DFT results

We ran PBEsol on CuGaAl [P4/nmm] and found that its orientationally averaged ρλ figure of merit is 9.279 10⁻¹⁶ Ω m², its in-plane ρλ product is 8.964 10⁻¹⁶ Ω m², its ρλ along the c-axis is 9.981 10⁻¹⁶ Ω m², its relative energy E_rel (reference: F4̄3m structure) is 9.77 meV per atom, its VRH Poisson's ratio is 0.284 and its longitudinal wave speed cL in a polycrystal is 5.390 km s⁻¹.

We ran PBEsol on AuCu₂Zn [I4/mmm] and found that its orientationally averaged ρλ figure of merit is 7.585 10⁻¹⁶ Ω m², its in-plane ρλ product is 7.851 10⁻¹⁶ Ω m², its ρλ along the c-axis is 7.103 10⁻¹⁶ Ω m², its VRH Poisson's ratio is 0.386, its longitudinal wave speed cL in a polycrystal is 4.123 km s⁻¹ and its transverse wave speed cT in a polycrystalline solid is 1.776 km s⁻¹.